Calculated properties

With LDA, we obtain for Ba3SrNb2O9 [P-3m1] (+1.5% biaxial strain in the (0001) plane) a directional harmonic mean hole mass ⟨1/mh*⟩⁻¹ of 1.594 m_e, a total energy per atom referenced to zero strain of 3.896 meV per atom and a direction-averaged in-plane stress σip (positive for tension) of 2.733 GPa.
With LDA, we obtain for 4H-zinc(II) sulfide (-0.75% isotropic strain within the (0001) plane) a directional harmonic mean hole mass ⟨1/mh*⟩⁻¹ of 0.405 m_e, a total energy per atom referenced to zero strain of 1.125 meV per atom and a direction-averaged in-plane stress σip (positive for tension) of -1.304 GPa. Measurements on unstrained ZnS (phase not stated) find a hole mass of 0.59 m_e.
Calculations on SnGeSi2O8 [Pm, monoclinic] with GGA-PBE yield a directional harmonic mean hole mass ⟨1/mh*⟩⁻¹ of 1.472 m_e.
With LDA, we obtain for ordered Sn0.5Si0.5O2 [P21, monoclinic] (remark: doubtful) a directional harmonic mean hole mass ⟨1/mh*⟩⁻¹ of 4.841 m_e.